formula; space group; system; functional; remark; result
Mn4RhAu3; I4/mmm; -; PBEsol+DMFT; not the ground state; "largest lasting moment of a d shell in the paramagnet 3.810 μB; largest instantaneous moment of a d shell 3.911 μB"
HfAuNiCu intermetallic; Pmmm; -; PBEsol+DMFT; -; "largest lasting moment of a d shell in the paramagnet 0.074 μB; largest instantaneous moment of a d shell 1.022 μB; mass enhancement of the quasiparticles 1.082"
Ba2Rh4Ga2AsP; Amm2; -; PBEsol+DMFT; -; "largest lasting moment of a d shell in the paramagnet 0.000 μB; largest instantaneous moment of a d shell 1.172 μB; mass enhancement of the quasiparticles 1.061"
TiCo2Ga; Fm-3m; +4.5% biaxial strain in the (001) plane, other dimensions held; PBEsol+DMFT; -; "largest lasting moment of a d shell in the paramagnet 0.446 μB; largest instantaneous moment of a d shell 1.582 μB; mass enhancement of the quasiparticles 1.905"
Ti3Ir2Ga3 intermetallic; P-62m; -; PBEsol+DMFT; -; "largest lasting moment of a d shell in the paramagnet 0.070 μB; largest instantaneous moment of a d shell 1.576 μB; mass enhancement of the quasiparticles 1.111"
NbSi (niobium silicide); Pnma; -; PBEsol+DMFT; -; "largest lasting moment of a d shell in the paramagnet 0.092 μB; largest instantaneous moment of a d shell 1.724 μB; mass enhancement of the quasiparticles 1.092"
Nb2MoCo intermetallic; P4/mmm; uniaxially strained by +1.2% along [001]; PBEsol+DMFT; -; "largest lasting moment of a d shell in the paramagnet 0.666 μB; largest instantaneous moment of a d shell 1.739 μB; mass enhancement of the quasiparticles 1.657"
PtNi5; Cmmm; -; PBEsol+DMFT; -; "largest lasting moment of a d shell in the paramagnet 0.340 μB; largest instantaneous moment of a d shell 1.051 μB; mass enhancement of the quasiparticles 2.147"
RuPdSi (ruthenium palladium silicide); P4/nmm; -; PBEsol+DMFT; -; "largest lasting moment of a d shell in the paramagnet 0.212 μB; largest instantaneous moment of a d shell 1.467 μB; mass enhancement of the quasiparticles 1.215"
PtCoZnGa intermetallic; F-43m; -; PBEsol+DMFT; not the ground state; "largest lasting moment of a d shell in the paramagnet 0.551 μB; largest instantaneous moment of a d shell 1.444 μB; mass enhancement of the quasiparticles 1.996"
As1 O4 Rh1; Cmmm; lattice fixed to that of RhSbO4; PBEsol+DMFT; -; "largest lasting moment of a d shell in the paramagnet 0.042 μB; largest instantaneous moment of a d shell 1.083 μB"
Zr2RuSi2 (zirconium ruthenium silicide); Immm; -; PBEsol+DMFT; -; "largest lasting moment of a d shell in the paramagnet 0.081 μB; largest instantaneous moment of a d shell 1.475 μB; mass enhancement of the quasiparticles 1.048"
Ti3Mn2Fe intermetallic; P4/mmm; -; PBEsol+DMFT; -; "largest lasting moment of a d shell in the paramagnet 0.425 μB; largest instantaneous moment of a d shell 1.939 μB; mass enhancement of the quasiparticles 1.381"
As1 Ni5 Si1; P4/mmm; uniaxially strained by +0.5% along [001]; PBEsol+DMFT; -; "largest lasting moment of a d shell in the paramagnet 0.059 μB; largest instantaneous moment of a d shell 0.997 μB; mass enhancement of the quasiparticles 1.329"
BaMnGe (barium manganese germanide); P4/nmm; at 1 GPa; PBEsol+DMFT; -; "largest lasting moment of a d shell in the paramagnet 2.611 μB; largest instantaneous moment of a d shell 3.034 μB"
TiVInC (titanium vanadium indium carbide); P-6m2; -; PBEsol+DMFT; -; "largest lasting moment of a d shell in the paramagnet 0.298 μB; largest instantaneous moment of a d shell 1.839 μB; mass enhancement of the quasiparticles 1.267"
Fe2NiPb intermetallic; F-43m; -; PBEsol+DMFT; -; "largest lasting moment of a d shell in the paramagnet 2.592 μB; largest instantaneous moment of a d shell 2.767 μB"
TaRh3 intermetallic; R-3m; -; PBEsol+DMFT; -; "largest lasting moment of a d shell in the paramagnet 0.054 μB; largest instantaneous moment of a d shell 1.264 μB; mass enhancement of the quasiparticles 1.131"
Mo3AlGa2Sb3 (molybdenum aluminum gallium antimonide); Fmm2; -; PBEsol+DMFT; -; "largest lasting moment of a d shell in the paramagnet 0.080 μB; largest instantaneous moment of a d shell 1.726 μB; mass enhancement of the quasiparticles 1.085"
ilmenite-type LiNbO3; R-3; +4.5% shear strain between [1-100] and [11-20]; PBEsol+DMFT; -; "largest lasting moment of a d shell in the paramagnet 0.000 μB; largest instantaneous moment of a d shell 1.365 μB"
Al3Ni2; Immm; -2% biaxial strain in the (100) plane; PBEsol+DMFT; -; "largest lasting moment of a d shell in the paramagnet 0.026 μB; largest instantaneous moment of a d shell 0.938 μB; mass enhancement of the quasiparticles 1.133"
Hf1 S3 Se3 V2; P3m1; -; PBEsol+DMFT; -; "largest lasting moment of a d shell in the paramagnet 0.862 μB; largest instantaneous moment of a d shell 1.947 μB; mass enhancement of the quasiparticles 1.783"
MnFe2Co3 intermetallic; P4/mmm; -; PBEsol+DMFT; -; "largest lasting moment of a d shell in the paramagnet 3.397 μB; largest instantaneous moment of a d shell 3.590 μB"
HfTaNb2C4; Cmmm; -; PBEsol+DMFT; -; "largest lasting moment of a d shell in the paramagnet 0.048 μB; largest instantaneous moment of a d shell 1.652 μB; mass enhancement of the quasiparticles 1.037"
Co2Sn3Pb intermetallic; Fmm2; -; PBEsol+DMFT; -; "largest lasting moment of a d shell in the paramagnet 0.223 μB; largest instantaneous moment of a d shell 1.412 μB; mass enhancement of the quasiparticles 1.411"
gamma′-Ni3Al; Pm-3m; -; PBEsol+DMFT; -; "largest lasting moment of a d shell in the paramagnet 0.149 μB; largest instantaneous moment of a d shell 0.999 μB; mass enhancement of the quasiparticles 1.659"
Ba2V3O9 (barium vanadium oxide); P21; -; PBEsol+DMFT; -; "largest lasting moment of a d shell in the paramagnet 0.995 μB; largest instantaneous moment of a d shell 1.578 μB"
NiCu2Sn2; P-6m2; -; PBEsol+DMFT; -; "largest lasting moment of a d shell in the paramagnet 0.026 μB; largest instantaneous moment of a d shell 0.911 μB; mass enhancement of the quasiparticles 1.062"
Y2Ni2Ga intermetallic; Immm; -; PBEsol+DMFT; -; "largest lasting moment of a d shell in the paramagnet 0.052 μB; largest instantaneous moment of a d shell 1.008 μB; mass enhancement of the quasiparticles 1.147"
L12-ordered Fe3Pt; -; under biaxial strain of -1.2% in the (110) plane; PBEsol+DMFT; -; "largest lasting moment of a d shell in the paramagnet 2.291 μB; largest instantaneous moment of a d shell 2.653 μB"
Ti2CuSn intermetallic; P4/mmm; -; PBEsol+DMFT; -; "largest lasting moment of a d shell in the paramagnet 0.429 μB; largest instantaneous moment of a d shell 1.704 μB; mass enhancement of the quasiparticles 1.440"
TaMoRu3Ir3 intermetallic; P-6m2; -; PBEsol+DMFT; -; "largest lasting moment of a d shell in the paramagnet 0.083 μB; largest instantaneous moment of a d shell 1.767 μB; mass enhancement of the quasiparticles 1.099"